Computed values

Calculations on cubic spinel Ge2SiN4 (-0.75% biaxial strain in the (001) plane) with DFT-LDA yield an E_strain of 1.648 meV per atom and a mean biaxial stress (tension positive) of -3.900 GPa.

With PET-OMat-S (machine-learned potential), we obtain for Ti2GaN (P63/mmc) (+2.25% uniaxial strain along [0001]) an E_strain of 4.521 meV per atom and a uniaxial stress σ (positive in tension) of 4.785 GPa.

With AM05, we obtain for quartz-type GeO2 (-3% uniaxial strain along [0001], other dimensions held) an E_strain of 4.463 meV per atom and a uniaxial stress σ (positive in tension) of -3.643 GPa.

With DFT (PBEsol), we obtain for In2AlPAs2 (Pm) (+2% uniaxial strain along [001], other dimensions held) an E_strain of 3.758 meV per atom and a uniaxial stress σ (positive in tension) of 2.367 GPa.

Calculations on ZnO (R3m) (-3% biaxial strain in the (10-10) plane) with Tersoff (force field) yield an E_strain of 10.11 meV per atom and a mean biaxial stress (tension positive) of -3.861 GPa.

Calculations on tetragonal CaTiO3 (+1.5% shear strain between [100] and [001]) with r2SCAN meta-GGA yield an E_strain of 0.969 meV per atom and a shear stress of 1.775 GPa.

With PET-OMat-S (machine-learned potential), we obtain for In6S7 (P21/m) (-1.5% biaxial strain in the (010) plane) an E_strain of 2.391 meV per atom and a mean biaxial stress (tension positive) of -1.060 GPa.

Calculations on Ga5Al3P8 (Amm2) (-1% uniaxial strain along [001]) with DFT (PBEsol) yield an E_strain of 0.609 meV per atom and a uniaxial stress σ (positive in tension) of -0.898 GPa.

Calculations on In2Ga4AlSb7 (R3m) (+4.5% biaxial strain in the (11-20) plane) with PET-MAD-S 1.6 (machine-learned potential) yield an E_strain of 35.06 meV per atom and a mean biaxial stress (tension positive) of 3.862 GPa.

With DFT (PBEsol), we obtain for V7Cr6 (R-3m) (+4.5% biaxial strain in the (0001) plane, other dimensions held) an E_strain of 72.32 meV per atom and a mean biaxial stress (tension positive) of 19.08 GPa.

With SevenNet-l3i5 (machine-learned potential), we obtain for Cu2CdIn2Se5 (Cm) (+1.6% biaxial strain in the (001) plane, other dimensions held) an E_strain of 4.593 meV per atom and a mean biaxial stress (tension positive) of 1.689 GPa.

Calculations on BaCu2O2 (I41/amd) (+3% biaxial strain in the (001) plane, other dimensions held) with DFT (PBEsol) yield an E_strain of 9.518 meV per atom.

Calculations on Sr4CaZn (P4/mmm) (-3.6% biaxial strain in the (001) plane, other dimensions held) with PET-MAD-S 1.6 (machine-learned potential) yield an E_strain of 12.26 meV per atom and a mean biaxial stress (tension positive) of -1.308 GPa.

With GFN1-xTB (tight binding), we obtain for GaAl5P6 (P31m) (+0.5% uniaxial strain along [11-20]) an E_strain of 0.177 meV per atom and a uniaxial stress σ (positive in tension) of 0.506 GPa.

Calculations on RuO4 (C2/c) (-1% biaxial strain in the (100) plane) with rev-vdW-DF2 yield an E_strain of 0.591 meV per atom and a mean biaxial stress (tension positive) of -0.275 GPa.

Calculations on Li4NCl (R-3m) (+3% biaxial strain in the (10-10) plane) with WC yield an E_strain of 5.784 meV per atom and a mean biaxial stress (tension positive) of 2.481 GPa.

Calculations on CrPt (Pmma) (-2% biaxial strain in the (001) plane) with SevenNet-l3i5 (machine-learned potential) yield an E_strain of 15.24 meV per atom and a mean biaxial stress (tension positive) of -9.093 GPa.

With GFN1-xTB (tight binding), we obtain for ZrCo6Si6 (P6/mmm) (+2.25% shear strain between [1-100] and [0001]) an E_strain of 1.534 meV per atom and a shear stress of 1.716 GPa.

With rSCAN, we obtain for hexagonal Li3Sb (P63/mmc) (+2.4% biaxial strain in the (0001) plane) an E_strain of 5.562 meV per atom and a mean biaxial stress (tension positive) of 1.906 GPa.

Calculations on Ba2In2O5 (Ima2) (-0.5% biaxial strain in the (001) plane) with r2SCAN meta-GGA yield an E_strain of 0.602 meV per atom and a mean biaxial stress (tension positive) of -0.949 GPa.

Calculations on α-WC (+3% uniaxial strain along [11-20]) with PET-OMat-S (machine-learned potential) yield an E_strain of 16.84 meV per atom and a uniaxial stress σ (positive in tension) of 15.99 GPa.

Calculations on Cr3C2 (Cmcm) (+2% biaxial strain in the (001) plane) with PET-MAD-S 1.6 (machine-learned potential) yield an E_strain of 10.59 meV per atom and a mean biaxial stress (tension positive) of 9.430 GPa.

Calculations on CdHg3S4 (R3m) (+2.4% uniaxial strain along [11-20], other dimensions held) with SevenNet-l3i5+D3(BJ) (machine-learned potential) yield an E_strain of 3.522 meV per atom and a uniaxial stress σ (positive in tension) of 1.800 GPa.

With SevenNet-0 (machine-learned potential), we obtain for YScO4 (Cm) (-0.5% biaxial strain in the (001) plane) an E_strain of 0.373 meV per atom and a mean biaxial stress (tension positive) of -1.008 GPa.

With PET-OMat-S (machine-learned potential), we obtain for Li3In2 (R-3m) (+1% biaxial strain in the (0001) plane, other dimensions held) an E_strain of 1.079 meV per atom and a mean biaxial stress (tension positive) of 0.874 GPa.

With SevenNet-l3i5 (machine-learned potential), we obtain for Ag3Mn3VS8 (R-3m) (+1.5% biaxial strain in the (0001) plane) an E_strain of 2.346 meV per atom and a mean biaxial stress (tension positive) of 1.340 GPa.

Calculations on BaLa2O2 (I4/mmm) (+3% biaxial strain in the (110) plane, other dimensions held) with r2SCAN meta-GGA yield an E_strain of 11.84 meV per atom and a mean biaxial stress (tension positive) of 1.817 GPa.

Calculations on Ca3Mg (Cmcm) (+1.5% uniaxial strain along [001]) with MEAM (force field) yield an E_strain of 0.783 meV per atom and a uniaxial stress σ (positive in tension) of 0.437 GPa.

With CHGNet 0.3.0 (machine-learned potential), we obtain for IrRh3Al12 (Imm2) (+3.6% shear strain between [100] and [001]) an E_strain of 0.381 meV per atom and a shear stress of 0.279 GPa.

Calculations on ReAu3Cu (C2/c) (-3% biaxial strain in the (100) plane, other dimensions held) with HSE06 hybrid DFT (remark: doubtful) yield an E_strain of 39.41 meV per atom and a mean biaxial stress (tension positive) of -14.33 GPa.

With PET-OMAD-S (machine-learned potential), we obtain for orthorhombic NiGe (+2% biaxial strain in the (001) plane) an E_strain of 6.611 meV per atom and a mean biaxial stress (tension positive) of 3.878 GPa.

Calculations on Sn3Mg2Se2Te3 (Immm) (+1.5% biaxial strain in the (001) plane, other dimensions held) with DFT (PBEsol) yield an E_strain of 4.424 meV per atom and a mean biaxial stress (tension positive) of 1.691 GPa.